Calculated properties

| Crystal | Symmetry | Method | Result |
|---|---|---|---|
| trigonal BaSiTeO6 | P-31c | r2SCAN | electrons per atom (filled shells, Te 5p) 1.3; band centre from the valence band top (filled shells, Te 5p) -4.84 eV; electrons per atom (filled shells, O 2p) 5.1; band centre from the valence band top (filled shells, O 2p) -2.03 eV |
| RbUTaS6 | P312 | r2SCAN+rVV10 | shear modulus 9.1 GPa; Young's modulus 24.1 GPa; Poisson ratio 0.33; density 4.37 g/cm³; hydrostatic bulk modulus 15.9 GPa; universal anisotropy index 4.1 |
| tetragonal C8H24Ge4MnN2S10 | I-4 | r2SCAN+rVV10 | electrons per atom (filled shells, S 3p) 4.6; band centre from the valence band top (filled shells, S 3p) -2.51 eV |
| monoclinic Ba3In4Al2 | C2/m | r2SCAN | mean Bader charge (Ba) 1.27 e; mean Bader charge (In) -1.04 e; mean Bader charge (Al) 0.19 e |
| orthorhombic RbTl2Sn2Cl7 | Imm2 | r2SCAN+rVV10 | energy above hull 73 meV/atom; cohesive energy 3.16 eV/atom; density 4.07 g/cm³; formation energy with spin-orbit coupling -1.318 eV/atom |
| monoclinic Gd4N2SeS2 | C2/m | r2SCAN | mean Bader basin volume (Gd) 17.2 Å³; mean Bader basin volume (N) 18.6 Å³; mean Bader basin volume (Se) 29.6 Å³; mean Bader basin volume (S) 33.6 Å³ |
| rhombohedral UHSI | R3m | r2SCAN+rVV10 | effective density of valence states at 300 K 5.6e+20 per cm³; distance to the next valence band of its spin 0.02 eV; distance to the valence top of the other spin 1.29 eV |
| Rh7Sn3 | C2/m | r2SCAN | elastic constant (C11) 318 GPa; elastic constant (C12) 169 GPa; elastic constant (C13) 145 GPa; elastic constant (C22) 296 GPa; elastic constant (C23) 169 GPa; elastic constant (C33) 304 GPa |